Simulation summary

At the r2SCAN+rVV10 level, a film of Fm-3m Mg2Ge(111) on R-3m Sb2Te3(0001) shows an interfacial work of separation of 0.645 J m⁻², a shortest interatomic distance across the interface of 2.91 Å and an interfacial dipole shift of -1.29 eV.
At the r2SCAN+rVV10 with HSE06 band edges level, the WSeS/MoTe2 vdW heterojunction shows an electron barrier from MoTe2 into WSeS of -0.246 eV.
At the r2SCAN+rVV10 level, a film of P63/mmc WS2(0001) on Imma Ca3GeO(011) shows an interfacial work of separation of 0.696 J m⁻², a shortest interatomic distance across the interface of 2.78 Å and an interfacial dipole shift of 1.19 eV.
At the r2SCAN+rVV10 level, a film of P63/mmc Ti(0001) on P-3m1 La2O3(0001) shows a shortest interatomic distance across the interface of 2.01 Å and an interfacial dipole shift of 2.63 eV.
At the r2SCAN+rVV10 with HSE06 band edges level, a film of Fm-3m GeTe(100) on P42/nmc ZrO2(001) shows a hole barrier from GeTe into ZrO2 of 4.72 eV and an electron barrier from ZrO2 into GeTe of -0.687 eV.
At the r2SCAN+rVV10 with HSE06 band edges level, the TiTe2–ML GaSe interface (remark: this method failed a lab check: a barrier's change between two contacts, against spectra) shows an n-type Schottky barrier height of 1.55 eV and a p-type Schottky barrier height of 1.44 eV.
At the r2SCAN+rVV10 level, a film of Fm-3m TiN(100) on I41/amd BaCu2O2(001) (remark: this method failed a lab check: work of separation) shows an interfacial work of separation of 1.40 J m⁻².
At the r2SCAN+rVV10 level, P21/c Pt5Se4(001) on Pnma CaH2(100) (remark: this method failed a lab check: work of separation) shows an interfacial work of separation of 1.27 J m⁻².